## A-type lanthanum(III) oxide, Ni atom occupying a La lattice site, charge 0, spin 3/2, about C3v symmetry, nucleus: La with 7 O at 2.36 to 2.77 Å, 3.93 Å from the atom with the most spin, mean of 6 alike
DD-PBE0 on HSE06 geometries results
remark: hardly checked against measurements for such a metal; the isotropic part lacks core polarization
isotropic HFCC for lanthanum-139: 6.29 MHz
¹³⁹La dipolar hyperfine term A_dip (A∥ = A_iso + 2A_dip): 1.37 MHz